With DFT-r2SCAN, we obtain for Zn2CaP2 in P-3m1, trigonal (at 600 K) a κL along a in a single 100 nm grain of 2.6 W/m-K, an intragrain lattice thermal conductivity along b for a grain size of 100 nm of 2.6 W/m-K and a lattice contribution to the thermal conductivity along c within one grain of size 100 nm of 1.6 W/m-K. Calculations on hole-type charge carriers in ZnMg2SeS2 in Cmc21, orthorhombic with r2SCAN + spin-orbit coupling yield an absolute Seebeck coefficient S(T = 600 K) at doping level N = 1e+18 cm⁻³ of 704 μV K⁻¹, an absolute Seebeck coefficient S(T = 600 K) at doping level N = 1e+19 cm⁻³ of 506 μV K⁻¹, an absolute Seebeck coefficient S(T = 600 K) at doping level N = 1e+20 cm⁻³ of 312 μV K⁻¹ and an absolute Seebeck coefficient S(T = 600 K) at doping level N = 1e+21 cm⁻³ of 144 μV K⁻¹. With DFT-r2SCAN, we obtain for BiScTeO6 in P-31c a distance to the convex hull of 24 meV atom⁻¹, a cohesive energy Ec of 4.80 eV per atom, a D_calc of 6.52 g/cm³ and a DFT+SOC formation energy of -1.887 eV per atom. Calculations on IrNbS4 in Pmn21, orthorhombic with r2SCAN + spin-orbit coupling (remark: The undoped crystal's own electrons and holes change the coefficient by 10 μV/K or more up to 10¹⁸ per cm³ at 300 K, up to 10²⁰ at 600 K and up to 10²⁰ at 900 K, and the second set's often at heavier doping and lower temperature too. Those values, of which some even have their sign reversed, hang on the gap, and on giving electrons and holes the same relaxation time. r2SCAN usually makes a gap too narrow. HSE06 gives these bands a gap of 0.85 eV) yield an intrinsic electron or hole concentration at 300 K of 1.1e+17 cm⁻³, an intrinsic electron or hole concentration at 600 K of 9.7e+18 cm⁻³ and an intrinsic electron or hole concentration at 900 K of 5.4e+19 cm⁻³. With r2SCAN+rVV10, we obtain for SnHgRb2Te4 in I-42m, tetragonal a specific heat capacity at constant volume cV (T = 298 K) of 0.196 J/(g K). Calculations on ZnC4N6 in Pnma, orthorhombic with r2SCAN+rVV10 yield an enthalpy of formation of 0.22 eV per atom. With HSE06 + spin-orbit coupling, we obtain for hole-type charge carriers in hexagonal perovskite MgRbH3 an absolute Seebeck coefficient S(T = 900 K) at doping level N = 1e+18 cm⁻³ of 715 μV K⁻¹, an absolute Seebeck coefficient S(T = 900 K) at doping level N = 1e+19 cm⁻³ of 516 μV K⁻¹, an absolute Seebeck coefficient S(T = 900 K) at doping level N = 1e+20 cm⁻³ of 320 μV K⁻¹ and an absolute Seebeck coefficient S(T = 900 K) at doping level N = 1e+21 cm⁻³ of 134 μV K⁻¹. With r2SCAN + spin-orbit coupling, we obtain for tetragonal InAgSe2 (remark: The undoped crystal's own electrons and holes change the coefficient by 10 μV/K or more up to 10¹⁸ per cm³ at 600 K and up to 10¹⁹ at 900 K, and the second set's often at heavier doping and lower temperature too. Those values, of which some even have their sign reversed, hang on the gap, and on giving electrons and holes the same relaxation time. r2SCAN usually makes a gap too narrow. HSE06 gives these bands a gap of 0.90 eV) a σa/τ (undoped, 300 K) of 0.00068 ×10¹⁸ per Ω m s, a σa/τ (undoped, 600 K) of 0.079 ×10¹⁸ per Ω m s, a σa/τ (undoped, 900 K) of 0.49 ×10¹⁸ per Ω m s, an undoped electrical conductivity over relaxation time along the c axis at 300 K of 0.00091 ×10¹⁸ per Ω m s, an undoped electrical conductivity over relaxation time along the c axis at 600 K of 0.094 ×10¹⁸ per Ω m s and an undoped electrical conductivity over relaxation time along the c axis at 900 K of 0.56 ×10¹⁸ per Ω m s.